First-principles data

Crystal  Symmetry  Method  Result
CeGdCu2O2Se2  P4mm  r2SCAN  gadolinium electric field gradient (V$_{zz}$) 15.6 ×10²¹ V/m²; η$_{Q}$(Gd) 0.06; magnitude of the Gd quadrupole coupling constant 478 MHz; highest pure quadrupole resonance frequency of gadolinium 239 MHz; copper electric field gradient (V$_{zz}$) 0.49 ×10²¹ V/m²; η$_{Q}$(Cu) 0.09
magnesium vanadium fluoride MgVF$_{5}$  P2$_{1}$/c  r2SCAN+U  magnesium electric field gradient (V$_{zz}$) 1.67 ×10²¹ V/m²; η$_{Q}$(Mg) 0.98; magnitude of the Mg quadrupole coupling constant 8.03 MHz; highest pure quadrupole resonance frequency of magnesium 2.13 MHz; vanadium electric field gradient (V$_{zz}$) -6.52 ×10²¹ V/m²; η$_{Q}$(V) 0.23
CaB$_{5}$O$_{8}$(OH)·H$_{2}$O  P2$_{1}$/c  r2SCAN+rVV10  calcium electric field gradient (V$_{zz}$) -1.28 ×10²¹ V/m²; η$_{Q}$(Ca) 0.69; magnitude of the Ca quadrupole coupling constant 1.26 MHz; highest pure quadrupole resonance frequency of calcium 0.257 MHz
barium magnesium uranium telluride Ba$_{2}$MgUTe$_{5}$  Cmc2$_{1}$  r2SCAN+rVV10  magnesium electric field gradient (V$_{zz}$) 1.58 ×10²¹ V/m²; η$_{Q}$(Mg) 0.54; magnitude of the Mg quadrupole coupling constant 7.59 MHz; highest pure quadrupole resonance frequency of magnesium 2.17 MHz